Crystal, Space group, System, Theory, Calculated Eg [eV]
TiSnPtS6, R3, +2.4% biaxial strain in the (0001) plane, PBEsol+DMFT, 0.49